formula	space group	case	method	remark	result
CoAs2	Pnnm	crystal structure from r2SCAN, cell edges c, a, b in order of increasing length	LAK	-	average carrier speed at the Fermi level 5.00 ×10⁵ m/s
monoclinic P21/c phase of ZrO2 with 3.12% of the O atoms removed for charge compensation and 12.5% of the cations replaced by La, layer by layer, in adjacent cation planes normal to the b axis of the ferroelectric phase	-	Zr28La4O62 supercell, cell shape and volume relaxed to zero stress	r2SCAN+rVV10	not checked against measurements	calculated E_gap (counting any defect levels) 3.76 eV
amorphous In-Zn-O with In:Zn = 2:1	-	O atom (bonded to 2 In and 1 Zn; 3.70 Å from the defect) at an O vacancy holding one H (charge -1; as H on metal; the missing O was bonded to 3 In; nearest metals In at 2.0 Å, In at 2.0 Å, In at 2.2 Å, In at 3.3 Å and In at 3.8 Å)	HSE06 on r2SCAN geometries	such values missed their lab check; a learned potential made the glass; the structure isn't a minimum in HSE06; it may ionize in a larger cell; metals trap two of the electrons, and in HSE06 such forms are almost never as stable as charge +1; includes a lasting rearrangement of the glass	¹⁷O quadrupolar coupling constant C_Q 5.20 MHz
amorphous In-Ga-Zn oxide (In:Ga:Zn = 1:1:4)	-	Zn atom (bonded to 4 O; 3.66 Å from the defect) at an O vacancy holding one H (charge -1; as H on metal; the missing O was bonded to 2 Ga and 1 Zn; nearest metals Ga at 1.8 Å, Zn at 1.9 Å, Ga at 2.7 Å, Ga at 3.1 Å and Ga at 3.4 Å)	HSE06 on r2SCAN geometries	such values missed their lab check; a learned potential made the glass; it may ionize in a larger cell; metals trap two of the electrons, and in HSE06 such forms are almost never as stable as charge +1	nuclear quadrupole coupling constant C_Q of ⁶⁷Zn 22.9 MHz
model 2 of the SiO2/Si(001) interface	-	O atom (bonded to 2 Si at 1.62 to 1.73 Å with an angle of 126°; 2.3 Å from the defect's centre; 0.4 Å into the Si from the interface) at interstitial H (charge -1; 2.5 Å into the Si from the interface) in a stack	r2SCAN ΔSCF on HSE06 geometries	atoms' shifts narrowly missed their lab check; one small model of the interface	ΔBE (O 1s, same atom, with defect minus without) -1.09 eV
nucleophilic cleavage of the Si–Cl bond in SiH(SiH3)2–Cl (a cluster model for Si following a halogen etch) by the F⁻ anion in aqueous media	-	3 extra explicit H2O, [etchant] = 1 M, associative pathway	PBE0-D3(BJ)/SMD//B3LYP-D4	this method missed its lab check; rough, as its top isn't a saddle	ΔG‡ at 25 °C (maximum rise in G from the reactants or any prior minimum) 38.5 kJ/mol; log10 of the pseudo-first-order Eyring rate constant per bond in s⁻¹ at 25 °C and 1 mol/L etchant 6.1
amorphous SiO2 with 4.1×10¹⁴ OH/cm²	-	reaction O-H* + MoCl5 → O-MoCl4* + HCl at a full inhibitor layer of 2,2,6,6-tetramethyl-3,5-heptanedione (enol) (bound by Hthd + OH* → C11H19O2* + H2O; 1.4 per nm²), less one molecule per cell,, supercell area 1.45 nm², p_gas = 10 Pa	transition-state theory on optB88-vdW//r2SCAN+rVV10	not checked against measurements; from a constrained structure, not a true saddle; one patch of a glass that a learned potential made; the products lie above the transition state; the slab has a lower form; with estimated vibrations	log10(r_net / s⁻¹) per site at 250 °C, competing reactions neglected 4.1; log10(r_net / s⁻¹) per site at 400 °C, competing reactions neglected 4.1; log10(r_net / s⁻¹) per site at 550 °C, competing reactions neglected 3.9
gaseous TiF4(py)	-	name: tetrafluoro(pyridine)titanium	ωB97X-D3(BJ)	-	charge on the Ti atom from Hirshfeld population analysis (HPA) 0.69 e; Hirshfeld charge on each F atom -0.24 e; Hirshfeld charge on the pyridine ligand 0.27 e